crystal; case; theory; remark; work function of the uncoated surface [eV]
bare Cu(111) surface; ordered monolayer of the thiol C11H24OS (R-SH → RS* + ½ H2, R = 11-hydroxyundecyl), 3.64 molecules per nm², 1 per cell; BEEF-vdW on rev-vdW-DF2 geometries; not checked against measurements; 4.99